Simulation summary

At the HSEsol level, LiRb₂As₇ (space group R3) shows a volume of 32.4 Å³/atom.
At the r2SCAN level, Fe₂SrGe₂ (space group C2/m) shows a volume of 18.7 Å³/atom.